Computed values

Task: estimate the r2SCAN result for Cu3PSe3S (Cm).
Answer: electron Frohlich coupling 0.131, electron polaron binding 3.9 meV, electron polaron mass 0.39 m_e, hole Frohlich coupling 0.155, hole polaron binding 4.5 meV and mean longitudinal polar phonon 29 meV

Task: estimate the r²SCAN + spin-orbit coupling result for electrons in monoclinic GeP (C2/m) (remark: The undoped crystal's own electrons and holes change the coefficient by 10 μV/K or more up to 10¹⁹ per cm³ at 900 K, and the second set's often at heavier doping and lower temperature too. Those values hang on the gap, and on giving electrons and holes the same relaxation time. r2SCAN usually makes a gap too narrow. HSE06 gives these bands a gap of 1.10 eV).
Answer: Seebeck coefficient at 600 K (doping 1e+18 per cm³) -620 μV/K, Seebeck coefficient at 600 K (doping 1e+19 per cm³) -429 μV/K, Seebeck coefficient at 600 K (doping 1e+20 per cm³) -247 μV/K and Seebeck coefficient at 600 K (doping 1e+21 per cm³) -116 μV/K

Q: What does r2SCAN give for the XPS Ge 3d signal of Mg3Ge6Sb8 (P4_332) (reference: germanium, in space group 227)?
A: The binding energy from the valence band top is 28.98 eV, the binding energy shift is -0.38 eV, the initial state part of the shift is -0.35 eV and the screening part of the shift is -0.03 eV.

Task: estimate the r²SCAN + spin-orbit coupling result for n-type conduction in GaNbO4 (I-4).
Answer: Seebeck coefficient at 600 K (doping 1e+18 per cm³) -739 μV/K, Seebeck coefficient at 600 K (doping 1e+19 per cm³) -541 μV/K, Seebeck coefficient at 600 K (doping 1e+20 per cm³) -346 μV/K and Seebeck coefficient at 600 K (doping 1e+21 per cm³) -169 μV/K

Q: What does r2SCAN give for RbNaTiO3 (C2/c) (at 600 K)?
A: The lattice thermal conductivity is 2.3 W/(m K), the isotopically pure lattice thermal conductivity is 2.3 W/(m K), the lattice thermal conductivity in 100 nm grains is 2.2 W/(m K), the lattice thermal diffusivity is 0.90 mm²/s, the isochoric heat capacity is 2.61 MJ/(m³ K) and the heat capacity weighted anharmonic linewidth percent of frequency is 6.2.

Task: estimate the r2SCAN result for juangodoyite Na2Cu(CO3)2 (remark: without LO-TO splitting).
Answer: top optical phonon 1551 cm⁻¹

Q: What does r2SCAN give for Mn4RhS8 (C2/m) (remark: without LO-TO splitting)?
A: The top optical phonon is 362 cm⁻¹.

Q: What does r2SCAN give for NbO2 (C2) (at 600 K) (remark: metallic, and in good metals electrons carry most of the heat; the lattice part leaves out scattering by electrons, so may be too high)?
A: The lattice thermal conductivity is 3.1 W/(m K), the isotopically pure lattice thermal conductivity is 3.1 W/(m K), the lattice thermal conductivity in 100 nm grains is 2.4 W/(m K), the lattice thermal diffusivity is 1.0 mm²/s, the isochoric heat capacity is 2.98 MJ/(m³ K) and the heat capacity weighted anharmonic linewidth percent of frequency is 4.2.

Q: What does HSE06 + spin-orbit coupling give for holes in AgAlO2 (P63/mmc)?
A: The Seebeck coefficient at 900 K (doping 1e+18 per cm³) is 883 μV/K, the Seebeck coefficient at 900 K (doping 1e+19 per cm³) is 685 μV/K, the Seebeck coefficient at 900 K (doping 1e+20 per cm³) is 486 μV/K and the Seebeck coefficient at 900 K (doping 1e+21 per cm³) is 286 μV/K.

Q: What does r2SCAN give for Nb2Si (I4/mcm)?
A: The root mean square Fermi speed is 0.34 ×10⁶ m/s, the coupling weighted logarithmic mean phonon energy is 18 meV, the coupling weighted root mean square phonon energy is 22 meV, the lambda times mean square phonon energy is 190 meV², the phonon energy below which half of lambda lies is 18 meV and the highest phonon energy is 52 meV.

Q: What does r2SCAN give for MgZnSeS (P3m1)?
A: The electronic permittivity is 4.88, the ionic permittivity is 3.18, the refractive index is 2.21, the birefringence is 0.006, the reflectance below the gap is 0.142 and the electronic polarisability is 12.3 Å³ per formula unit.

Q: What does r²SCAN + spin-orbit coupling give for free holes in BaZnCl4 (Pbcn)?
A: The highest power factor over relaxation time (300 K) is 5.2 ×10¹⁰ W/(m K² s), the highest power factor over relaxation time (600 K) is 13 ×10¹⁰ W/(m K² s) and the highest power factor over relaxation time (900 K) is 15 ×10¹⁰ W/(m K² s).

Q: What does r2SCAN give for Y2ScSbO7 (Imma) (at 300 K)?
A: The lattice thermal conductivity within one 100 nm grain (a) is 2.1 W/(m K), the lattice thermal conductivity within one 100 nm grain (b) is 2.2 W/(m K) and the lattice thermal conductivity within one 100 nm grain (c) is 1.9 W/(m K).

Task: estimate the r2SCAN result for Ag2Nb4O11 (R3c).
Answer: static permittivity 64.4

Task: estimate the r²SCAN + spin-orbit coupling result for n-type conduction in ThOS (P4/nmm).
Answer: Seebeck coefficient at 900 K (doping 1e+18 per cm³) -557 μV/K, Seebeck coefficient at 900 K (doping 1e+19 per cm³) -360 μV/K and Seebeck coefficient at 900 K (doping 1e+20 per cm³) -175 μV/K

Task: estimate the HSE06 + spin-orbit coupling result for electrons in KC3O3 (Fddd).
Answer: Seebeck coefficient at 300 K (doping 1e+18 per cm³) -693 μV/K, Seebeck coefficient at 300 K (doping 1e+19 per cm³) -495 μV/K, Seebeck coefficient at 300 K (doping 1e+20 per cm³) -300 μV/K and Seebeck coefficient at 300 K (doping 1e+21 per cm³) -120 μV/K

Q: What does r²SCAN + spin-orbit coupling give for holes in AgInS2 (Pna21) (remark: The undoped crystal's own electrons and holes change the coefficient by 10 μV/K or more up to 10¹⁸ per cm³ at 900 K, and the second set's often at heavier doping and lower temperature too. Those values hang on the gap, and on giving electrons and holes the same relaxation time. r2SCAN usually makes a gap too narrow. HSE06 gives these bands a gap of 1.61 eV)?
A: The highest power factor over relaxation time (300 K) is 9.7 ×10¹⁰ W/(m K² s), the highest power factor over relaxation time (600 K) is 22 ×10¹⁰ W/(m K² s) and the highest power factor over relaxation time (900 K) is 31 ×10¹⁰ W/(m K² s).

Task: estimate the r2SCAN result for NdCrOS2 (C2/m) (at 300 K).
Answer: lattice thermal conductivity within one 100 nm grain (a) 4.0 W/(m K), lattice thermal conductivity within one 100 nm grain (b) 8.3 W/(m K) and lattice thermal conductivity within one 100 nm grain (c) 3.2 W/(m K)

Q: What does r²SCAN+rVV10 give for Ba2Mg2As2O (P63/mmc) (at 300 K)?
A: The frequency below which heat is carried (50%) is 54 cm-1 and the frequency below which heat is carried (90%) is 123 cm-1.

Task: estimate the HSE06 + spin-orbit coupling result for CaBi3O6 (R-3).
Answer: undoped Seebeck coefficient (a, 300 K) 10 μV/K, undoped Seebeck coefficient (a, 600 K) 22 μV/K, undoped Seebeck coefficient (a, 900 K) 32 μV/K, undoped Seebeck coefficient (c, 300 K) 8 μV/K, undoped Seebeck coefficient (c, 600 K) 14 μV/K and undoped Seebeck coefficient (c, 900 K) 17 μV/K

Task: estimate the r2SCAN result for Bi2O2(SO3) (P1).
Answer: powder d 5.97 pm/V, largest d with pump and harmonic polarised alike 10.8 pm/V and Miller ratio 0.087 pm/V

Task: estimate the r²SCAN + spin-orbit coupling result for n-type conduction in Ba2TiO4 (I4/mmm).
Answer: Seebeck coefficient at 300 K (doping 1e+18 per cm³) -546 μV/K, Seebeck coefficient at 300 K (doping 1e+19 per cm³) -348 μV/K, Seebeck coefficient at 300 K (doping 1e+20 per cm³) -152 μV/K and Seebeck coefficient at 300 K (doping 1e+21 per cm³) -22 μV/K

Q: What does r²SCAN+U give for orthorhombic YCoO3?
A: The mean linear thermal expansion (100 K) is 2.0 ppm/K, the mean linear thermal expansion (200 K) is 4.8 ppm/K, the mean linear thermal expansion (300 K) is 6.5 ppm/K, the mean linear thermal expansion (400 K) is 7.3 ppm/K, the mean linear thermal expansion (500 K) is 7.8 ppm/K and the mean linear thermal expansion (700 K) is 8.3 ppm/K.

Task: estimate the r²SCAN+rVV10 result for Rb3NaTh2S6 (C2/m) (at 600 K).
Answer: frequency below which heat is carried in 100 nm grains (50%) 41 cm-1 and frequency below which heat is carried in 100 nm grains (90%) 93 cm-1

Task: estimate the r²SCAN+rVV10 result for Hg2As3Br (C2/c) (remark: without LO-TO splitting).
Answer: top optical phonon 263 cm⁻¹

Task: estimate the r²SCAN+rVV10 result for BaSn2S3 (P2_1/m).
Answer: rms displacement at 298 K (S, a) 0.111 Å, rms displacement at 298 K (S, b) 0.124 Å and rms displacement at 298 K (S, c) 0.114 Å

Q: What does r²SCAN + spin-orbit coupling give for La3CuSnSe7 (P63)?
A: The undoped carriers of each sign (900 K) is 1.8e+16 per cm³.

Task: estimate the r²SCAN+rVV10 result for AgAlGeSe4 (I-4) (at 600 K).
Answer: frequency below which heat is carried in 100 nm grains (50%) 33 cm-1 and frequency below which heat is carried in 100 nm grains (90%) 82 cm-1

Task: estimate the r2SCAN result for BaIrAl2 (Cmcm).
Answer: resistivity rise at 300 K 0.37 % per K, resistivity at 77 K 5.0 μΩ cm, resistivity of 8nm wire along best of three axes at 300 K 33 μΩ cm, current weighted mean free path at 300 K 8.1 nm, Drude lifetime at 300 K 12 fs and electronic thermal conductivity by Wiedemann Franz at 300 K 25 W/(m K)

Task: estimate the HSE06 + spin-orbit coupling result for Bi2Te3 (R3m).
Answer: undoped Seebeck coefficient (a, 300 K) -201 μV/K, undoped Seebeck coefficient (a, 600 K) -135 μV/K, undoped Seebeck coefficient (a, 900 K) -100 μV/K, undoped Seebeck coefficient (c, 300 K) 358 μV/K, undoped Seebeck coefficient (c, 600 K) 325 μV/K and undoped Seebeck coefficient (c, 900 K) 262 μV/K

Task: estimate the r²SCAN + spin-orbit coupling result for free holes in B1 SrO.
Answer: highest power factor over relaxation time (300 K) 55 ×10¹⁰ W/(m K² s), highest power factor over relaxation time (600 K) 120 ×10¹⁰ W/(m K² s) and highest power factor over relaxation time (900 K) 160 ×10¹⁰ W/(m K² s)

Q: What does r²SCAN+U give for Mg2MnSbO6 (P1)?
A: The mean on site force constant (Mg) is 175 N/m, the mean on site force constant (Mn) is 296 N/m, the mean on site force constant (Sb) is 579 N/m and the mean on site force constant (O) is 222 N/m.